| crystal | space group | system | method | remark | result |
|---|---|---|---|---|---|
| Cu3Zn | P-6m2 | - | r2SCAN | - | hyperbolic bandwidth 0.00 eV; chroma in the L*a*b* color space 7; CIE 1976 lightness (L*) 90; a* -1; b* value 7; lowest principal plasma energy 8.27 eV |
| tetragonal Ag2InGaS4 | I-4 | - | HSE06 with independent particles | - | ε∞ (HSE06-IPA) 5.52; α_HSE06(248 nm) 33.53 per μm |
| tetragonal Ag2HgO2 | P43212 | gap: HSE06, wavelength: 1550, thickness: 500 | r2SCAN with independent particles and HSE06's gap, where absorption reaches 1 per μm | 0.79 eV above the gap | photon energy at which the absorption coefficient reaches 1 μm⁻¹ 2.26 eV |
| monoclinic BaCaAg | P21/c | - | r2SCAN | - | mean atomic volume 38 Å³ per atom |
| RbSbBrF3 | P-1 | (1-30) surface | r2SCAN+rVV10 | - | surface energy per unit area 0.3 J m-2 |
| Ge2SiS6 | C2/c | - | Boltzmann equation in r2SCAN+rVV10 | - | coherence fraction κC/(κP + κC) at 300 K from r2SCAN BTE calculations 11.94 %; lattice thermal conductivity anisotropy ratio κ_max/κ_min at 300 K (BTE, r2SCAN) 1.35; lowest directional κL at 300 K (r2SCAN, phonon BTE) 1.63 W m⁻¹ K⁻¹; average relative linewidth ⟨Γ/ω⟩ at 300 K from the r2SCAN phonon Boltzmann equation 1.90 %; directionally averaged lattice thermal conductivity κL at 300 K from the r2SCAN phonon BTE 1.88 W m⁻¹ K⁻¹ |
| Cu2CdSnTe3Se | Cm | - | r2SCAN+rVV10 | - | mean atomic volume 28 Å³ per atom |
| orthorhombic Li5PSe4Cl2 | Amm2 | - | rev-vdW-DF2 | - | ΔEf -1.2 eV/atom |
| rhombohedral Ho2GeBr2 | R-3m | - | HSE06+D3 | - | ΔEf -1.6 eV/atom |
| orthorhombic Ca3SnF2 | Pnma | temperature: 600, bands: hse06, carriers: holes, doping: 19 | strained cells' levels (r2SCAN, without spin-orbit coupling) | - | valence-band deformation potential 2.5 eV |
| orthorhombic ZnInAsTe | Pmn21 | - | r2SCAN+rVV10 | - | incompressibility 55 GPa |
| Sc2SnTe4 | Pnma | - | r2SCAN | - | mass per unit volume 5.54 g/cm³; signed distance to the hull of all other phases (positive above) 39 meV atom⁻¹; cohesive energy per atom 3.98 eV/atom |
| orthorhombic MgHf2N3 | Pnma | - | r2SCAN | - | transparency bandwidth above the lowest plasmon energy 1.02 eV; hyperbolic bandwidth 0.00 eV; chroma in the L*a*b* color space 47; CIE 1976 lightness (L*) 61; a* 21; b* value 42 |
| tetragonal Sc2Zn | I4/mmm | - | linear response in r2SCAN | - | r2SCAN electron-phonon coupling constant λ including any spin-orbit correction 0.42 |
| monoclinic Sr2RuTaO6 (110) surface | P21/c | - | r2SCAN | may be polar | surface energy per unit area 1.4 J m-2 |
| orthorhombic HoRu2B2 | Fddd | - | r2SCAN | 4f levels left out | calculated band gap 0.0 eV |
| BiAl2S4 | P4/nnc | - | phonons at Γ and the response to a field (r2SCAN+rVV10) | - | AMSET input static dielectric constant ε0 12.9; effective polar-optical-phonon (POP) energy 31 meV |
| monoclinic BaIrO3 | C2/m | - | r2SCAN | - | ΔEf -1.8 eV/atom |
| rhombohedral V2Ru2Ge | R-3m | - | r2SCAN | - | shear elastic modulus 131 GPa; modulus of elasticity 336 GPa |
| rhombohedral Ta5Ga2C3 | R-3m | - | Ziman's formula (on r2SCAN's electron-phonon coupling, with PBEsol's spin-orbit correction) | - | (1/ρ)(dρ/dT) of the phonon-limited resistivity at 300 K in r2SCAN with any SOC correction 0.395 % per K |
| MgHgZn2Te4 | I-42m | - | r2SCAN+rVV10 | - | mass per unit volume 5.81 g/cm³; signed distance to the hull of all other phases (positive above) 18 meV atom⁻¹; cohesive energy per atom 2.54 eV/atom |
| La2Al17 | R-3m | - | r2SCAN | - | net magnetization 0.0 μB per atom |
| cubic RaZrO3 | Pm-3m | - | r2SCAN | - | mean atomic volume 15 Å³ per atom |
| orthorhombic La2GaP | Cmcm | - | r2SCAN | - | net magnetization 0.0 μB per atom |